First-principles data

cubic B6Co13Ni10 (Fm-3m) was studied in GGA-PBEsol, where its net magnetic moment μ equals 0.6 μB/atom.

monoclinic As6Ge3S (P21/c) was studied in r2SCAN+rVV10, where its net magnetic moment μ equals 0.0 μB/atom.

In experiments on NiFe2O4 (inverse spinel, Fd-3m), the saturation moment per atom is 0.343 μB (0 K). orthorhombic nickel ferrite (NiFe2O4) (Imma) was studied in r2SCAN+U, where its net magnetic moment μ equals 0.0 μB/atom.

tetragonal CrF6Hf (I4/mmm) was studied in r²SCAN, where its net magnetic moment μ equals 0.0 μB/atom.